Crystal  Symmetry  Method  Remark  top zone-centre optical mode [cm-1]
rhombohedral Bi2O6SnZn  R3, no. 146  PBEsol  without LO-TO splitting  608
hexagonal AuY  P63/mmc, no. 194  PBEsol  without LO-TO splitting  147
tetragonal CGe2Si3  I-4m2, no. 119  MACE-MPA-0 (machine-learned potential)  doubtful: it relaxed to a cell whose proportions differ from the given one's by over 8%; without LO-TO splitting  544
orthorhombic Al3AsBP3  Pmm2, no. 25  GFN1-xTB (tight binding)  without LO-TO splitting  548